First-principles data

Compound, System, Theory, Remark, Bader charge of Hf (ground state) [e], "Bader charge of Hf (with the core hole, counting its charge) [e]"
amorphous HfO₂ surface with F at an areal density of 6.7 atoms/nm², "surface Hf atom (bonded to 3 O and 3 F, and to S of the adsorbate; 2.7 Å below the adsorbate-free surface's top heavy atom) beside intact adsorbed H2S, surface concentration Γ = 0.84 nm⁻²", r²SCAN on r²SCAN+rVV10 geometries, "one small patch, and a learned potential made the glass; the surface is metastable, as it has a lower form", 2.65, 2.79